Within HSE06 (partly with r2SCAN force constants) + T-matrix and Boltzmann transport, a vacancy on Al's site in wurtzite AlN in P63mc (charge -3, no free-carrier scattering, 1e20 defects/cm³, averaged over directions) (remark: the same calculation in r2SCAN missed its lab check on dopants that give free carriers; the defect's scattering is probably a little low; a lower structure may have been missed; this charge state may not be the stable one) is found to have a phonon thermal conductivity at 200 K of 196 W m⁻¹ K⁻¹, a phonon thermal conductivity at 400 K of 108 W m⁻¹ K⁻¹ and a phonon thermal conductivity at 600 K of 77.7 W m⁻¹ K⁻¹.